Computed values

Calculations on the zinc blende-structured SiC(110)–Pb(001) interface with r2SCAN+rVV10 (remark: this method failed its lab check) yield a work of separation of 1.35 J m-2, an adhesion work (no more than twice the surface energy of the metal) of 0.93 J m-2 and a Young's contact angle of 0 deg. When Pb on SiC is measured, the work of adhesion is 0.025 J/m² (ceramic, 603 K, liquid metal, reaction-bonded SiC, sessile drop contact angle). Calculations on La2Hf2O7(110) grown on Pt(110) with r2SCAN+rVV10 (remark: this method missed its lab check) yield a static dielectric constant ε⊥ of the film perpendicular to its plane of 25.1. With r2SCAN+rVV10, we obtain for ZnSe(100)/ZnGeAs2(100), fit 2 (remark: not checked against measurements) a valence band offset (ZnSe relative to ZnGeAs2) of -0.53 eV and a conduction band offset (ZnSe relative to ZnGeAs2) of 0.65 eV. With DFT-r2SCAN, we obtain for the PdIn/α-Ga2O3(0001) metal-semiconductor junction a specific interfacial energy of 0.99 J m-2.